[DFT-PBEsol] Cd6MgSe6Te (R3m), neutral Te interstitial, 42 atoms/cell: theoretical widest gap in the density of states around E_F = 0.397 eV, theoretical energy separation between the highest filled and lowest empty states = 0.397 eV